crystal & space group & system & functional & remark & result \\
\hline
InGaNSb & P3m1 & -3% biaxial strain in the (0001) plane & PBEsol & doubtful & average v$_F$ 5.012 10⁵ m/s; strain energy 14.36 meV atom⁻¹ \\
ordered Si$_{0.5}$Sn$_{0.5}$ & Pm$\bar{3}$m, No. 221 & - & LDA & - & average v$_F$ 13.63 10⁵ m/s; structural energy difference relative to the Pmma form 268.7 meV atom⁻¹ \\